DFT results

free-standing (011) slab of polar orthorhombic (Pca21) Hf₀.₅Zr₀.₅O₂ with 8 cation layers, polar axis c, Hf and Zr in alternate planes, with 3 NH3 taken up on each face per 37 Å² cell; r²SCAN+rVV10 (remark: not checked against measurements; includes the effect of the field from its faces' net charge; rough, as the bare film leaves this phase); energy change from the bare film (per NH3 taken up, negative if favorable): -0.867 eV